With r2SCAN, we obtain for Bi substituting for W in amorphous W2C (average over sites) (remark: not checked against measurements; a learned potential made the glass; some hops don't start from their lowest state; only 2 sites gave a value; sites were chosen for an easy hop of the host's atom) a migration energy for exchange with a neighbouring W vacancy of 0.40 eV.
With r2SCAN, we obtain for Ge substituting for W in amorphous WSi2 (average over sites) (remark: not checked against measurements; a learned potential made the glass; other atoms move most in some hops; sites were chosen for an easy hop of the host's atom) a migration energy for exchange with a neighbouring W vacancy of 0.76 eV.
With PBEsol on r2SCAN geometries, we obtain for Y substituting for W in amorphous W2C (average over sites) (remark: not checked against measurements; a learned potential made the glass; some hops end in hardly any well; sites were chosen for an easy hop of the host's atom) a migration energy for exchange with a neighbouring W vacancy of 0.28 eV and a vacancy-hop activation energy relative to W self-diffusion (migration barrier difference minus binding energy) of -1.34 eV.
With r2SCAN, we obtain for Y substituting for W in amorphous WSi2 (average over sites) (remark: not checked against measurements; a learned potential made the glass; sites were chosen for an easy hop of the host's atom) a migration energy for exchange with a neighbouring W vacancy of 0.65 eV.
With PBEsol on r2SCAN geometries, we obtain for V at an W site in a-Ta40W35Si25 (average over sites) (remark: not checked against measurements; a learned potential made the glass; the electronic state varies in some hops; only 2 sites gave a value; sites were chosen for an easy hop of the host's atom) a migration energy for exchange with a neighbouring W vacancy of 1.28 eV and a vacancy-hop activation energy relative to W self-diffusion (migration barrier difference minus binding energy) of -0.26 eV.
Calculations on Zr substituting for W in amorphous W50Si20N30 (average over sites) with r2SCAN (remark: not checked against measurements; a learned potential made the glass; some hops end in hardly any well; sites were chosen for an easy hop of the host's atom) yield a migration energy for exchange with a neighbouring W vacancy of 0.79 eV.